DFT results

At the r²SCAN+rVV10 with HSE06 band edges level, I4/mmm HfH2(112) on F-43m TiCoSb(110) (remark: this method failed a lab check: a barrier's change between two metals on one substrate) shows an electron barrier of 0.76 eV and a hole barrier of 0.64 eV. According to r²SCAN+rVV10, orthorhombic CrB (010) grown on cubic FeNi3 (110) has a shortest distance across of 1.88 Å. According to r²SCAN+rVV10, hexagonal ZrNi3 (0001) grown on orthorhombic Mo2C (010) has a work of separation of 4.38 J/m², a shortest distance across of 1.95 Å and a contact potential of 0.51 eV. According to r²SCAN+rVV10 with HSE06 band edges, a hexagonal Ru7B3 (0001)/cubic CuCl (111)A Schottky contact (remark: this method failed a lab check: a barrier's change between two metals on one substrate) has an electron barrier of 1.09 eV and a hole barrier of 1.28 eV.